Within PBE0-D3(BJ)//ωB97X-D3(BJ), the gas-phase ligand exchange Ir(EtCp)(chd) + AlH3 → IrH(chd) + AlH2(EtCp) (chd: 1,3-cyclohexadiene) (remark: not checked against measurements) is found to have a reaction enthalpy at 298 K of 154.5 kJ/mol.
the gas-phase reaction CH3NNH → CH3 + NHN was studied in CCSD(T)//PBE0-D3(BJ), where its reaction enthalpy at 298 K equals 215.1 kJ/mol.
the gas-phase reaction MoCpMe(CO)3 + H2 → MoCpH(CO)3 + CH4 was studied in PBE0-D3(BJ) (remark: not checked against measurements), where its reaction enthalpy at 298 K equals -99.0 kJ/mol and its reaction entropy at 298 K and 1 bar equals 34 J/(mol K).
Within PW6B95-D3(BJ)//ωB97X-D3(BJ), the gas-phase reaction Al(CH3CH(CH3)O)(CH3)2 + SiF(OH)(OSiH3)2 → Al(OSiF(OSiH3)2)(CH3CH(CH3)O)(CH3) + CH4 (second reactant: a molecular model of a silanol beside a fluoride; surface modeled: silica) (remark: not checked against measurements; the new group bends back onto the metal, which a surface may not allow) is found to have a reaction enthalpy at 298 K of -190.4 kJ/mol.
the bimolecular gas-phase exchange RhCl(PF₃)₂ + AlH₃ → RhH(PF₃)₂ + AlH₂Cl was studied in CCSD(T)//ωB97X-D3(BJ) (remark: not checked against measurements), where its reaction enthalpy at 298 K equals -63.7 kJ/mol.
Within CCSD(T)//ωB97X-D3(BJ), the gas-phase oxidative addition RhCp + SiH2Cl2 → RhH(SiHCl2)Cp (remark: the same calculation in ωB97M-V missed its lab check on transition metals' reaction enthalpies) is found to have a reaction enthalpy at 298 K of -236.2 kJ/mol.
the gas-phase protolysis MoO2Cl2 + CH3CH(CH3)OH → MoO2(CH3CH(CH3)O)Cl + HCl was studied in PW6B95-D3(BJ)//ωB97X-D3(BJ) (remark: the same calculation in ωB97M-V missed its lab check on transition metals' reaction enthalpies), where its reaction enthalpy at 298 K equals -3.6 kJ/mol.
Within PBE0-D3(BJ)//ωB97X-D3(BJ), the gas-phase silylation Ir(acac)(CO)2 + SiH2Cl2 → Ir(SiHCl2)(CO)2 + Hacac (Hacac: acetylacetone (enol), acac: acetylacetonate) (remark: not checked against measurements) is found to have a reaction enthalpy at 298 K of 97.0 kJ/mol.
the oxidative addition W(CO)₅(g) + N₂H₄(g) → W(NH₂)₂(CO)₅(g) was studied in r²SCAN-D4//ωB97X-D3(BJ) (remark: the same calculation in ωB97M-V missed its lab check on transition metals' reaction enthalpies; a species has a lower, rearranged form), where its reaction enthalpy at 298 K equals -112.5 kJ/mol.
Within RPBE//PBE0-D3(BJ), the gas-phase reaction SiH2Cl2 → SiH2Cl + Cl (remark: not checked against measurements) is found to have a reaction enthalpy at 298 K of 422.7 kJ/mol.
Within ωB97M-V//PBE0-D3(BJ), the gas-phase reaction CH3C(CH2)NC(CH3)NCCH2 → CH3C(CH2)NCCH3 + CH2CN (remark: not checked against measurements) is found to have a reaction enthalpy at 298 K of 241.4 kJ/mol.
Within PBE0-D3(BJ)//ωB97X-D3(BJ), the bimolecular gas-phase exchange HfF₄ + Si₂H₆ → HfHF₃ + SiH₃SiH₂F (remark: not checked against measurements) is found to have a reaction enthalpy at 298 K of 101.0 kJ/mol.